DFT results

Crystal & Space group & Case & Method & Ionization energy [eV] \\
\hline
shirokshinite (KNaMg$_{2}$Si$_{4}$O$_{10}$F$_{2}$) & - & (001)-oriented surface & DFT-r2SCAN & 6.1 \\
Y$_{2}$MnCrO$_{6}$ & No. 14 & (21$\bar{1}$)-oriented surface & DFT-r2SCAN & 4.8 \\
SrTi3O7 & P21/m & (101) surface & DFT-r2SCAN & 6.9 \\
Ge$_{4}$SeS$_{3}$ & No. 2 & (001)-oriented surface & DFT-r2SCAN & 5.1 \\
FeZrNbO6 & P42nm & (110) surface & r2SCAN+U & 7.2 \\
NaBH$_{4}$ & No. 62 & (001)-oriented surface & DFT-r2SCAN & 7.4 \\
Ca$_{3}$Al$_{2}$O$_{6}$ & No. 139 & (001)-oriented surface & DFT-r2SCAN & 4.4 \\
Cd$_{3}$SiO$_{5}$ & No. 129 & (101)-oriented surface & DFT-r2SCAN & 6.0 \\